{"formula": "bare Ir(111)", "case": "surface Ir atom (bonded to 9 Ir, and to N of the adsorbate; 0.1 Å above the adsorbate-free surface's top heavy atom) beside reacted SiH2(NMe2)2 (split into C4H12N2Si (on Ir) and 2 × H (on Ir)), coverage 0.98 per nm²", "xc": "r2SCAN+rVV10", "remark": "other products may be lower", "shortest Ir–Ir bond length [angstrom]": 2.68, "longest Ir–Ir bond length [angstrom]": 2.79, "bond length between surface Ir and adsorbate N [angstrom]": 2.21}